DFT results

Formula  Space group  System  Functional  Remark  Result  experimental value
YLa3O6  Pm  -  SevenNet-l3i5+D3(BJ) (machine-learned potential)  -  bulk modulus 115 GPa  -
cubic indium(III) phosphide  F-43m  (110) surface, thickness t = 10.5 Å  GGA-PBE  -  ionization potential 5.19 eV  ionisation energy 5.69 eV ((110) face, photothreshold)
cesium strontium chloride  Cmcm  (110) surface, thickness t = 8.3 Å  PBE+D3  -  ionization potential 6.64 eV  -
NiPdGe  Pmn21  -  DFT-LDA  -  density of states within about 0.4 eV of the Fermi level 0.399 states/eV per atom  -
HfSSe  P3m1  -  PBE+D3(BJ)  -  formation energy -1.52 eV/atom  -
WTa  Cmmm  (010) surface, thickness t = 9.2 Å  GGA-PBE  -  surface energy 2.70 J/m2  -
PdRuSi4  R-3m  neutral hydrogen interstitial (H(i)), 24-atom cell, chemical potentials of the pure elements  GGA-PBE  -  formation energy 0.25 eV  -
SnSi3Ge4  P3m1  -  AM05  -  density of states within about 0.4 eV of the Fermi level 0.093 states/eV per atom  -
SnNiAuIn  P3m1  -  vdW-DF2  -  density of states within about 0.2 eV of the Fermi level 0.554 states/eV per atom; mean Fermi velocity 7.109 10⁵ m/s  -
stishovite (silicon dioxide)  P42/mnm  (110) surface, thickness t = 14.8 Å  GGA-PBE  doubtful: it includes the strain energy of another functional's geometry  surface energy 1.24 J/m2  SiO2 (phase not stated): mean surface energy 0.287 J/m² (surface free energy in vacuo)
SnPbI6  R3  -  optB88-vdW  doubtful: it includes the strain energy of another functional's geometry  formation energy -0.80 eV/atom  -
chalcopyrite magnesium silicon nitride  I-42d  (110) surface, thickness t = 9.8 Å  r²SCAN  -  electron affinity 2.40 eV  -